With HSE06-D3(BJ)//r2SCAN+rVV10, we obtain for the reaction O-H* + MgCp2 → O-Mg(C5H5)* + CpH (first ligand exchange) on hydroxylated α-Al2O3(0001), with 5.1 terminal OH and 5.1 bridging OH per nm² (1.37 nm² cell) (remark: not checked against measurements) an overall reaction energy at the most favourable site found (isolated reactants → isolated products) of -1.91 eV. Calculations on an O atom (bonded to 4 Zn; 3.45 Å from the defect) at an O vacancy (charge 0; the missing O was bonded to 1 Ga and 2 Zn; nearest metals Ga at 1.5 Å, Zn at 1.7 Å, Zn at 2.2 Å, Zn at 3.1 Å and Zn at 3.2 Å) in a-In–Ga–Zn–O with cation ratio In:Ga:Zn = 1:1:4 with HSE06 on r2SCAN geometries (remark: such values missed their lab check; a learned potential made the glass; the sign means little, as η is near 1) yield a ¹⁷O NMR quadrupolar coupling parameter C_Q of -1.32 MHz. With ωB97M-V/SMD//B3LYP-D4, we obtain for the Sn–N bond-breaking reaction of SnF3-NHSn(OH)3 (a cluster representing an oxidized tin nitride surface) with F⁻ in water (3 further explicit waters, etchant at 1 mol/L, a path on which the metal first binds the new group) (remark: this method missed its lab check; the change with temperature is unreliable; a lower path may exist; the metal has fewer neighbors than in many solids, so may react far more easily than its film; the metal may hold too few waters; ωB97M-V's barriers on metals are below measured ones; forms with a further bridge, which can be much lower, were left out) an activation free energy at 80 °C (largest rise from the reactants or any earlier minimum) of 105.4 kJ mol⁻¹ and a base-10 logarithm of the per-bond Eyring rate in s⁻¹ at 80 °C and an etchant concentration of 1 mol L⁻¹ of -2.7. With transition-state theory with Eckart tunneling on PBE0-D3(BJ)//ωB97X-D3(BJ), we obtain for the gas-phase abstraction Ti(CH3)2Cp2 + CH3 → Ti(CH2)(CH3)Cp2 + CH4 (remark: not checked against measurements) a decadic logarithm of the reaction rate constant in cm³ per molecule per second at 100 °C in the high-pressure limit of -16.3, a decadic logarithm of the reaction rate constant in cm³ per molecule per second at 200 °C in the high-pressure limit of -15.7, a decadic logarithm of the reaction rate constant in cm³ per molecule per second at 300 °C in the high-pressure limit of -15.3 and a decadic logarithm of the reaction rate constant in cm³ per molecule per second at 400 °C in the high-pressure limit of -14.9. Calculations on the band of the Si-N stretch of NH2 bonded to Si (one mode per cell) at the reacting site after the step N-H* + SiH3(NiPr2) → N-SiH3* + HNiPr2 on NH2/NH-terminated β-Si3N4(0001) (6.0 NH2 nm⁻², 6.0 NH nm⁻²) (1.5 nm² cell) with GGA-PBEsol (remark: not checked against measurements; the product may have lower forms) yield an integrated IR absorption intensity per cell, polarised along the surface normal of 17 km/mol. With r²SCAN, we obtain for an O atom (bonded to 3 Ga; 3.19 Å from the defect) at an O vacancy holding one H (charge -1; as H on metal; the missing O was bonded to 1 In and 2 Ga; nearest metals Ga at 1.8 Å, In at 2.1 Å, Ga at 2.4 Å, In at 3.0 Å and Ga at 3.6 Å) in amorphous In-Ga oxide (In:Ga = 1:2) (remark: such values missed their lab check; a learned potential made the glass; it may ionize in a larger cell; metals trap two of the electrons, and in HSE06 such forms are almost never as stable as charge +1) a ¹⁷O NMR quadrupolar coupling parameter C_Q of 6.03 MHz and a ηQ of 0.16. With r²SCAN, we obtain for N on O's site next to N on O's site in bixbyite In2O3 [Ia-3] (charge +2, C2 symmetry, atom: the other of the defect's two N, with 1 N and 3 In as neighbours) a single-atom spring constant k_max along the stiffest direction with all other atoms clamped of 48.6 eV/Å², a second-largest eigenvalue of the single-atom Hessian (all other atoms frozen) of 7.42 eV/Å² and a minimum principal value of the onsite force-constant tensor Φii (all other atoms clamped) of 4.36 eV/Å². Calculations on the (010) surface of NiSi (indexed in Pnma with b as the shortest axis), initially clean, following adsorption of 10.6 sulfur atoms per nm² (1.13 nm² cell) with r2SCAN+rVV10 (remark: a rebuilt layer, which a real surface needn't reach; the starting surface has a lower form) yield a back bonds broken per computational cell of 16. Calculations on free-standing 2H-MoS2 monolayer with Zr at the S site with dielectric-dependent range-separated hybrid r2SCAN yield a stable defect charge q (EF = midgap) of 0.00 e, a highest thermodynamically stable charge state of 1 e and a lowest thermodynamically stable charge state of 0.00 e. Calculations on an O-vacancy–2H complex near the interface of a HfO2 overlayer on Ge(001) (0.4 Å into the amorphous HfO2 from interface 1, the upper (001) face of Ge against HfO2) with HSE (remark: one site in one model; the passivant doesn't stay bonded at the defect; not checked against measurements) yield an Eb relative to 2 isolated H atoms (Eb > 0 if bound), EF at the valence band maximum of Ge of 6.73 eV and an Eb relative to 2 isolated H atoms (Eb > 0 if bound), EF at midgap of Ge of 6.07 eV. With HSE, we obtain for the complex formed by carbon-site phosphorus and silicon-site vanadium in 4H-silicon carbide (4H polytype, charge +1, spin 1/2, on the quasi-cubic site of C and the quasi-cubic site of Si, about Cs symmetry, nucleus: Si with 3 C at 1.86 to 1.87 Å and 1 P at 2.17 Å, 3.76 Å from the atom with the most spin, mean of 2 alike) a net unpaired spin inside the atomic Voronoi polyhedron of 0.005 electrons, a Ns↑ − Ns↓ in the atom's PAW sphere of 0.001 electrons and a l = 1 component of the spin population in the atom's PAW sphere of 0.003 electrons. With a mean-field microkinetic model on rev-vdW-DF2 (worse than guessing on published processes), we obtain for thermal ALD of TiN on N/Ti-terminated TiN(100) from TiCpCl3, then (CH3)3CNH2 (doses: 10 Pa for 2 s then 100 Pa for 10 s, with 5 s purges) (remark: this model missed its lab check; the model lacks some of a nitride's states, so a lack of growth may be false; the model has no sink for the precursor's carbon, so any that stays limits growth; no growth of TiN; that may be false, as this functional puts deposition too far uphill) a net N gain per ALD cycle at a substrate temperature of 100 °C of 0.00 atoms/nm² and a net Ti gain per ALD cycle at a substrate temperature of 100 °C of 0.00 atoms/nm². Calculations on the reaction Al(hfac)* → Al* + hfac* on Rh(100) (hfac: hexafluoroacetylacetonate) with optB88-vdW//rev-vdW-DF2 (remark: this method puts whole depositions too far uphill) yield a reaction energy for separately adsorbed reactants and products of 0.40 eV. Calculations on an O atom (bonded to 1 In, 1 Ga and 1 Zn; 3.37 Å from the defect) at interstitial H (charge -1; as a hydroxyl; nearest metals Ga at 2.2 Å, Zn at 2.4 Å, Zn at 2.5 Å, Ga at 2.5 Å and Zn at 2.6 Å) in a-In–Ga–Zn–O with cation ratio In:Ga:Zn = 1:2:1 with HSE06 on r2SCAN geometries (remark: such values missed their lab check; a learned potential made the glass; metals trap two of the electrons, and in HSE06 such forms are almost never as stable as charge +1; includes a lasting rearrangement of the glass) yield a ¹⁷O NMR quadrupolar coupling parameter C_Q of 5.62 MHz. With HSE06 on r2SCAN geometries, we obtain for an O atom (bonded to 3 In; to 4 In without the defect; 2.76 Å from the defect) at an O vacancy holding one H (charge +1; as H on metal; the missing O was bonded to 3 In; nearest metals In at 1.7 Å, In at 2.0 Å, In at 3.3 Å, Zn at 3.5 Å and In at 3.6 Å) in amorphous In-Zn-O with In:Zn = 2:1 (remark: such values missed their lab check; a learned potential made the glass; includes a lasting rearrangement of the glass) a ¹⁷O NMR quadrupolar coupling parameter C_Q of 4.92 MHz. With optB88-vdW//rev-vdW-DF2, we obtain for the conversion of surface-bound Al(CH3)3 and NiCl2 into surface-bound Al(CH3)3Cl and NiCl on Ni(111) (remark: this method puts whole depositions too far uphill; a bond is so stretched that an adsorbate may be little more than its pieces) a reaction energy for separately adsorbed reactants and products of 0.27 eV. Calculations on an O atom (neighbours Ga at 1.84 Å (which has 4 O), In at 2.07 Å (5 O), In at 2.24 Å (6 O)) in amorphous In-Ga oxide (In:Ga = 1:1) (defect-free, quenched sample 6, 1 eV broadening, energy scale calibrated to ZnO's measured peak) with LAK with a full core hole on r2SCAN geometries (remark: not checked against measurements; a learned potential made the glass) yield an O K-edge XAS peak cross-section (1st of 4 peaks) of 1.04 Mb, an O K-edge XAS peak cross-section (peak 2 of 4) of 0.94 Mb, an O K-edge NEXAFS cross section at the 3rd of 4 maxima of 0.85 Mb and an O K-edge NEXAFS peak height (absolute cross section, 4th of 4 peaks) of 0.39 Mb. Calculations on the C_O–Ca_Hf complex in baddeleyite-type hafnium oxide (charge 0, spin 1, on the O site with 3 Hf at a mean 2.08 Å, about C1 symmetry, nucleus: Hf with 6 O at 2.10 to 2.17 Å and 1 C at 2.34 Å, 2.34 Å from the atom with the most spin) with DD-PBE0 on HSE06 geometries (remark: the isotropic part lacks core polarization) yield a Hf-177 isotropic HFCC of 54.5 MHz and a ¹⁷⁷Hf anisotropic hyperfine parameter b (A∥ = a + 2b) of 5.29 MHz. Calculations on the gas-phase reaction Hf(CF3)(OMe)3 → Hf(OMe)3 + CF3 with PBE0-D3(BJ) (remark: not checked against measurements) yield a ΔrS(298 K, 1 bar) of 189 J/(mol K). Calculations on a t-ZrO2 (110) slab in vacuum (P42/nmc, 6 cation layers) (indexed on a 3.6 × 3.6 × 5.2 Å cell, with 1 NH3 taken up on each face per 26 Å² cell) with PBEsol on r2SCAN+rVV10 geometries (remark: not checked against measurements; the bare film is only metastable; it may have no barrier to the lower form; only metastable) yield an E_ads per NH3 on the clean slab (negative if exothermic) of -1.107 eV. With PBEsol on HSE06 geometries, we obtain for the W_Hf–Y_Hf complex in ordered Hf0.5Zr0.5O2 [No. 7] (polar orthorhombic phase, Hf and Zr in alternate (001) planes, charge 0, spin 1/2, about C1 symmetry, nucleus: Zr with 7 O at 2.02 to 2.27 Å, 3.41 Å from the atom with the most spin) (remark: hardly checked against measurements for such a metal; the isotropic part is numerically unsure by about 3 MHz; the isotropic part lacks core polarization) an isotropic component of the ⁹¹Zr hyperfine tensor of -6.15 MHz. With HSE06 (relaxed in HSE06) + transition-state theory with r2SCAN prefactors, we obtain for missing oxygen atom in amorphous In-Ga-Zn oxide with In, Ga and Zn in the atomic ratio 3:1:1 (168-atom sample no. 6) (remark: a learned potential made the glass; not checked against measurements) a common logarithm of the defect's diffusion coefficient in cm² s⁻¹, charge state +2, 100 °C of -22.7 and a common logarithm of the defect's diffusion coefficient in cm² s⁻¹, charge state +2, 200 °C of -17.8. Calculations on the antipolar Pbca phase of HfO2 with 3.12% of the cations replaced by La, another 3.12% by Y and 1.56% of the O atoms removed for charge compensation (stress-free, one quasi-random Hf30LaYO63 cell) with HSE06 on r2SCAN+rVV10 geometries (remark: not checked against measurements) yield a shift of the highest occupied level from its position in the polar Pca2_1 phase, using anion alignment of -0.08 eV and a lowest unoccupied level relative to that of the polar Pca21 phase, aligned at the anions of 0.13 eV. Calculations on the gas-phase ligand exchange Hf(N(CH3)2)4 + Zn(C2H5)2 → Hf(N(CH3)2)3(C2H5) + Zn(N(CH3)2)(C2H5) with collision-limit rate theory on PW6B95-D3(BJ)//ωB97X-D3(BJ) (remark: not checked against measurements; no saddle was found, and the real rate may be far lower) yield a log10 of the upper-bound bimolecular rate constant in cm³/(molecule·s) at 100 °C (high-pressure limit) of -18.7, a log10 of the upper-bound bimolecular rate constant in cm³/(molecule·s) at 200 °C (high-pressure limit) of -16.5, a log10 of the upper-bound bimolecular rate constant in cm³/(molecule·s) at 300 °C (high-pressure limit) of -15.1 and a log10 of the upper-bound bimolecular rate constant in cm³/(molecule·s) at 400 °C (high-pressure limit) of -14.1.